Computed values

1. HfZrS4 (Pmmn): HSE06@PBE calculated lowest direct bandgap 1.814 eV
2. Ti2SSe3 (P3m1): PBE+D3(BJ) average volume per atom 20.4 Å3/atom
3. NiCuAl (P3m1, #156): PET-OMat-S (machine-learned potential) (remark: without LO-TO splitting) highest Γ-point phonon frequency 337 cm^-1
4. TiVO4 (I-4m2), -3% biaxial strain in the (110) plane, other dimensions held: DFT-PBE near-Fermi-level density of states (DOS, window half-width ≈ 0.2 eV) 0.486 states/eV per atom, electron spin polarization in an energy window around EF 89.50 %, highest spin magnetic moment among all atomic sites 0.917 μ_B, mean biaxial stress (tension positive) -12.27 GPa
5. ordered Ta0.375Nb0.625N (Pm, #6): PET-OMAD-S (machine-learned potential) modulus of rigidity (Hill average) 175.4 GPa, E_VRH 440.9 GPa
6. zincblende GaSb: r2SCAN+D4 average volume per atom 28.5 Å3/atom
7. TaW3S8 (Cm, #8), -1% isotropic strain within the (100) plane: GFN1-xTB (tight binding) near-Fermi-level density of states (DOS, window half-width ≈ 0.4 eV) 0.338 states/eV per atom, elastic strain energy 2.315 meV/atom, mean biaxial stress (tension positive) -2.349 GPa
8. CdS (P6_3mc, #186): PBE0@PBE calculated lowest direct bandgap 2.607 eV [experimental value: CdS (zincblende, F-43m): band gap = 2.4 eV (300 K, direct)]